First-principles data

NiFe (C2) by PET-OMat-S (machine-learned potential) -> formation energy -0.01 eV/atom
W3Ag2 (Fmmm), (010) slab, 8.9 Å thick by MACE-MPA-0 (machine-learned potential) -> surface energy 1.89 J/m2
RuRhAl2 (P4/mmm) by GGA-PBE -> shear modulus (Hill average) 113.7 GPa, Young's modulus (Hill average) 286.6 GPa, elastic constant C11 350.2 GPa, elastic constant C12 118.9 GPa, elastic constant C13 128.7 GPa, elastic constant C33 340.0 GPa
elemental gallium, (010) slab, thickness ≈ 12 Å, As substituted for the outermost Ga by PBE+D3(BJ) -> work function 4.65 eV